Simulation summary

CoCp2 adsorbed on Co/Si-terminated CoSi(100) precovered with 6.4 Cl per nm² (supercell area of 1.56 nm²) was studied in rev-vdW-DF2 (remark: includes a transfer of charge that depends on the cell, and is probably overstated), where its longest Co-C bond length within the adsorbate equals 2.04 Å and its C-C bond length within the adsorbate equals 1.43 Å. Co(CO)3(NO) on Si-terminated CoSi2(111) with 8.1 H atoms per nm² preadsorbed (supercell area of 1.12 nm²) was studied in rev-vdW-DF2 (remark: the layer rearranges into a lower form than its reference), where its longest Co-C bond length within the adsorbate equals 1.80 Å, its C-O bond length within the adsorbate equals 1.15 Å, its Co-N bond length within the adsorbate equals 1.65 Å and its N-O bond length within the adsorbate equals 1.16 Å.